DFT results

compound & space group & case & theory & remark & substitution energy [eV] \\
\hline
orthorhombic ordered Ga0.8Al0.2P0.4As0.6 & Imm2 & Te(As) center (site 2 of 3), substituted fraction x = 1/15 & DFT-HSE06 & doubtful: it includes the strain energy of another functional's geometry & 1.57 \\
rhombohedral YInSe3 & R3m & S(Se) center (next to 1 In), substituted fraction x = 1/21 & MACE-MPA-0+D3(BJ) (machine-learned potential) & - & -0.48 \\
tetragonal Cu2HgSnS4 & I-42m & vanadium-for-Sn substitution, substituted fraction x = 1/4 & MACE-MPA-0 (machine-learned potential) & - & -1.09 \\
Au7Ag2 & P-31m & Zn substituting for Au (next to 6 Ag and 6 Au), 1 in 21 & DFT-HSE06 & doubtful & -0.19 \\